Computed values

At the AM05 level, hexagonal TaWTiN3 (P-62c) (remark: doubtful: it includes the strain energy of another functional's geometry) shows an energy difference ΔE with respect to the P-6 ordered configuration of -11.35 meV/atom.